DFT results

DD-PBE0 on HSE06 geometries predicts that a defect pair of a vacancy on the O sublattice and a Ta substitutional on Zr in monoclinic zirconia [P2₁/c, #14] (charge 0, spin 1/2, on the O site with 4 Zr at a mean 2.21 Å, about C1 symmetry, nucleus: Zr with 6 O at 2.04 to 2.31 Å, 3.32 Å from the atom with the most spin) (remark: not checked against measurements) has a quadrupole interaction constant eQV_zz/h for zirconium-91 of -27.8 MHz.